DFT results

* CsKMgSe2 (cesium potassium magnesium selenide) (P-4m2), at 1.5 GPa: LDA+SOC calculated minimum vertical band gap 1.678 eV
* Sn5MgSe6 (tin magnesium selenide) (P4mm): SCAN calculated minimum vertical band gap 0.504 eV
* AlInGa4N6 (Cm), +2.25% shear strain between [100] and [010]: AM05 calculated minimum vertical band gap 1.528 eV
* BaSrHf2O6 (barium strontium hafnium oxide) (Amm2): GW (G0W0@PBE) calculated minimum vertical band gap 5.472 eV
* Hf2Zr3O10 (hafnium zirconium oxide) (R-3m): r2SCAN+rVV10 calculated minimum vertical band gap 4.133 eV
* Ga3InTe2Se2 (P3m1): HSE06@PBE calculated minimum vertical band gap 0.831 eV
* 1T-tin disulfide, +3.6% [1-100]/[0001] shear strain: PBE0 calculated minimum vertical band gap 3.401 eV; vs experiment: unstrained SnS2 (CdI2 type, P-3m1): smallest direct gap = 2.88 eV (single crystal, forbidden direct transitions, optical absorption)
* H2HgGeO4 (Pmc2_1), with the lattice vectors of H2HgSiO4: HSE06@PBE (remark: doubtful: a control may not isolate what it is meant to, or may not be quite as described) calculated minimum vertical band gap 2.142 eV